When Sr4GeS5 [I4/mmm] is calculated with r²SCAN, the average electron effective mass is 0.24 m_0.